Calculated properties

N12 predicts that Na4LiSbO5 (space group Cm) has a formation energy referenced to the C2/m phases of Li5SbO5 and Na5SbO5 of 34.10 meV/atom.